Calculated properties

crystal; space group; system; functional; result
Al8BC5; R-3m; -; r²SCAN; "ρ_calc 2.88 g/cm^3; energy relative to the most stable decomposition products 59 meV per atom; cohesive energy per atom 5.37 eV atom⁻¹; Fermi-level density of states 0.22 per eV per atom"
Sc8Al24(CN)N31; P1; treated as non-magnetic; r²SCAN; "ρ_calc 3.30 g/cm^3; cohesive energy per atom 5.80 eV atom⁻¹"
SrLa3ReSi5O18; P1; -; r²SCAN; enthalpy of formation -3.06 eV atom⁻¹
FePt4 intermetallic; I4/m; -; r²SCAN; formation energy of the most stable exchange antisite pair -0.31 eV
ZrTaN; P4/nmm; -; r2SCAN, for its lowest face; "surface formation energy per unit area 1.77 J m-2; workfunction ϕ 2.88 eV"
Nb6Mo5Os intermetallic; Immm; (120) face; r²SCAN; work function Φ 3.90 eV
hafnium zirconium nitride (Hf3ZrN); Pmn21; -; r²SCAN; bulk modulus 138 GPa
KMgAsO4; R-3; -; r²SCAN; magnetization M 0.00 Bohr magnetons per atom
yttrium bismuth oxide (YBiO3); R3c; Li_i; r2SCAN, against HSE06's band edges; "donor transition level below the conduction band minimum 1.10 eV; acceptor energy level E_A measured from the top of the valence band 3.21 eV; deepest defect transition level, from the nearer of the VBM and CBM 1.10 eV"
GaAl2Sb3; Cc; -; r2SCAN+rVV10; enthalpy of formation -0.22 eV atom⁻¹
hafnium nitride (Hf4N); Pm-3m; (100) face; RPBE; RPBE ΔE_ads(*H) -0.733 eV
silver mercury bromide (AgHgBr3); Cmc21; (001) face; r2SCAN+D4; surface energy 0.23 J m-2